{"formula": "Sc4P3Te", "sg": "P63/mmc", "case": "Se substituting for P (site 1 of 2), 1 in 18", "xc": "r2SCAN", "lattice constant a [Å]": 3.847, "lattice constant c [Å]": 25.37, "mean distance from the doped site to its 6 nearest neighbours [Å]": 2.747, "change in volume per atom [%]": 0.286}
{"formula": "Pb2HfTiO6", "sg": "Cm", "case": "neutral O vacancy (site 4 of 4), 30-atom cell", "xc": "HSE06", "computed gap between filled and empty levels [eV]": 1.636}
{"formula": "SnNb2MoS8", "sg": "No. 156", "xc": "r2SCAN+D3(BJ)", "density of states within about 0.4 eV of the Fermi level [states/eV per atom]": 0.244, "spin polarisation near the Fermi level [%]": -38.32, "largest spin moment on one atom [μB]": 0.475}
{"formula": "Hf2TaMoSi2", "sg": "No. 26", "xc": "vdW-DF-cx", "density of states within about 0.4 eV of the Fermi level [states/eV per atom]": 0.304}
{"formula": "V3Mo4", "sg": "No. 148", "case": "W_Mo center (next to 2 Mo and 6 V), 1 in every 16 substituted", "xc": "OFR2", "remark": "doubtful: it includes the strain energy of another functional's geometry", "substitution energy [eV]": 0.06}
{"formula": "Ca3Mg3In2", "sg": "No. 189", "xc": "MS0", "density of states within about 0.4 eV of the Fermi level [states/eV per atom]": 0.584}
{"formula": "Ba2SrAg", "sg": "R3m", "xc": "PET-MAD-S 1.6 (machine-learned potential)", "shear modulus (Hill average) [GPa]": 5.34, "Young's modulus (Hill average) [GPa]": 13.78, "elastic constant C11 [GPa]": 18.15, "elastic constant C12 [GPa]": 4.78, "elastic constant C13 [GPa]": 8.08, "elastic constant C33 [GPa]": 21.44}
{"formula": "Ca2TaPt3Ge4", "sg": "No. 21", "case": "Sb_Ge center (site 3 of 3), 1 in every 12 substituted", "xc": "PBEsol", "density of states within about 0.4 eV of the Fermi level [states/eV per atom]": 0.431}
{"formula": "Mg2FeO4", "sg": "Fddd", "xc": "MS1", "density of states within about 0.4 eV of the Fermi level [states/eV per atom]": 0.379, "spin polarisation near the Fermi level [%]": 99.99, "largest spin moment on one atom [μB]": 3.440}
{"formula": "Ag2AsOF5", "sg": "No. 44", "case": "N_O center, 1 in every 4 substituted", "xc": "r2SCAN", "net spin moment of the cell [μB]": 1, "largest spin moment on one atom [μB]": 0.641}
{"formula": "Mg4Ag3In", "sg": "No. 123", "case": "Ga_In center, 1 in every 4 substituted", "xc": "PBEsol", "density of states within about 0.4 eV of the Fermi level [states/eV per atom]": 0.274}
{"formula": "Fe7Ni2", "case": "thin (0001)-oriented layer, approx. thickness: 7 Å, orientation: {111} (parent cubic basis)", "xc": "HSE06", "magnetic moment [μB per atom]": 2.54}
{"formula": "CaYPt2", "sg": "No. 123", "case": "(110) surface plane, t_film = 9.8 Å", "xc": "r2SCAN+SOC", "density of states within about 0.2 eV of the Fermi level [states/eV per atom]": 0.477}
{"formula": "LiLa2NbO6", "sg": "No. 14", "case": "(010) surface plane, t_film = 11.5 Å", "xc": "r2SCAN", "electron affinity [eV]": 2.23}
{"formula": "Sn2Te3", "sg": "No. 166", "case": "H_i[0] center, 35 atoms per supercell", "xc": "r2SCAN+rVV10", "density of states within about 0.4 eV of the Fermi level [states/eV per atom]": 0.461}
{"formula": "CrF5", "sg": "No. 57", "case": "Mn_Cr center, 1 in every 4 substituted", "xc": "optB88-vdW", "remark": "doubtful: it includes the strain energy of another functional's geometry", "substitution energy [eV]": 1.48}